BiSb2GaSe6, neutral antisite selenium on the antimony sublattice (6-fold site) in a sheet, 20-atom simulation cell by PBEsol (remark: doubtful) -> WF 5.49 eV
Cd2Zn3HgS5Te [P1] by PBEsol -> reciprocal of the direction-averaged inverse hole effective mass 0.254 m_0, alloy formation enthalpy from the P3 parent compounds Cd2Zn4S5Te and Cd2Hg4S5Te -4.793 meV/atom
Ra2ScSbO6 [Fm-3m] by DD-RSH-CAM -> computed maximum gap around the Fermi energy 6.374 eV, computed gap between the highest occupied and lowest unoccupied levels 6.374 eV
Cd2HgTe3(010) [Cmc2_1], 11.9 Å thick film by r2SCAN+rVV10 -> valence band maximum below the vacuum level 5.37 eV
Sc2Pd4ZnIn(10-10) [R-3m], 5.2 Å thick film by r2SCAN -> computed VBM–CBM gap 0.00 eV
CsCuO [I4/mmm] by MACE-MPA-0 (machine-learned potential) -> formation energy per atom -1.05 eV per atom
ScBi2InO6 [R3] by BLYP (remark: doubtful: it includes the strain energy of another functional's geometry) -> formation energy per atom -1.90 eV per atom
CuSn2GaO4 [C2/m] by r2SCAN+D3(BJ)-ATM -> average electron effective mass 0.69 m_0
CsGdTe4 [P4/nbm] by PBEsol -> unit-cell parameter a 6.770 Å, unit-cell parameter c 9.444 Å
Ti2RhC [R-3m], neutral Rh vacancy, 28-atom cell, from the pure elements by PBEsol -> formation enthalpy 2.49 eV
LaAuAsH(11-20) [P3m1], 13.0 Å thick film by HSE06 -> electron affinity 3.79 eV
TaPt8(110) [I4/mmm], 11.8 Å thick film by WC -> DOS within ~0.2 eV of E_F 0.994 states/eV per atom
BaBiBO4 [C2/m] by HSE06 -> computed VBM–CBM gap 4.18 eV
TaIrSi [Pnma] by optB86b-vdW -> DOS within ~0.4 eV of E_F 0.317 states/eV per atom
Si2Te3 [P-31m], sheet, 2 layers by r2SCAN -> DOS within ~0.2 eV of E_F 0.363 states/eV per atom
In2SSe2, As substituting for Se (site 1 of 2) in a sheet, 1 in 8 by LAK (remark: doubtful) -> valence band maximum below the vacuum level 5.95 eV
L10 FeNi [P4/mmm] by r2SCAN (remark: doubtful: the cell and its end members may not have kept one structure) -> ΔH_mix from the Fm-3m end members Ni and Fe -477.5 meV/atom
CoSn2 [I4/mcm], Au substituting for Co, 1 in 8 by HSE06 -> DOS within ~0.4 eV of E_F 0.362 states/eV per atom
MgLaSn [P4/nmm], (100) surface, 13.8 Å film by HSE06 (remark: doubtful: it includes the strain energy of another functional's geometry) -> surface formation energy 0.98 J m-2
V3Mo2Cr4 [P-3m1], (10-10) surface, 3.6 Å film by N12 -> DOS within ~0.2 eV of E_F 1.278 states/eV per atom
YMn6Ge6(10-11) [P6/mmm], 11.6 Å thick film by LDA (remark: doubtful: it includes the strain energy of another functional's geometry) -> surface formation energy 2.23 J m-2
LaScNi10 [Pmmm], neutral nickel vacancy (site 2 of 5), 24-atom host supercell, chemical potentials taken from the elemental phases by HSE06 (remark: doubtful: it includes the strain energy of another functional's geometry) -> formation enthalpy 1.41 eV
tetragonal HfO2, iron dopant on a hafnium site, with 12.5% iron by r2SCAN+rVV10 -> net spin magnetization integrated over the cell 4 Bohr magnetons, largest single-site spin moment (m_max) 3.327 Bohr magnetons
MgLaCu [P-62m], neutral antisite lanthanum on the copper sublattice (9-fold site), 27-atom simulation cell by vdW-DF-cx -> DOS within ~0.4 eV of E_F 0.868 states/eV per atom